First-principles data

[r²SCAN] Ga2SiAs2 (Imm2): electronic permittivity by r2SCAN = 11.85